{"formula": "TaSi₂", "sg": "P6₂22, no. 180", "case": "B bound to the Ta vacancy, B adjacent to 4 Si", "xc": "DFT (r2SCAN)", "energy quantum of the softest of the three localised boron vibrations with the host held fixed [meV]": 66, "second-lowest of the three local vibrational mode energies of B (host atoms fixed) [meV]": 79, "highest B vibrational frequency ħω in the rigid-lattice approximation [meV]": 86}
{"formula": "ZrSi₂", "sg": "Cmcm, no. 63", "case": "interstitial B (Bᵢ) diffusion, in its stable configuration B displaces Si and occupies its site, at the highest-energy transition state for 3D diffusion, B coordinated by 3 Si and 3 Zr", "xc": "DFT (r2SCAN)", "energy quantum of the softest of the three localised boron vibrations with the host held fixed [meV]": 49, "second-lowest of the three local vibrational mode energies of B (host atoms fixed) [meV]": 67, "highest B vibrational frequency ħω in the rigid-lattice approximation [meV]": 93}